Calculated properties

r2SCAN meta-GGA gives AlZr$_2$Ge$_3$ [Amm2] a formation enthalpy of -0.64 eV per atom. r²SCAN+rVV10 gives C16H14IN3O2 [P1] a formation enthalpy of -0.04 eV per atom. r2SCAN meta-GGA predicts that Ti$_3$Hf$_2$MgN$_6$ [C2/m] has a formation enthalpy of -1.82 eV per atom. r²SCAN+U gives Pu$_3$ScBa$_4$O$_{12}$ [C2/m] a formation enthalpy of -3.37 eV per atom.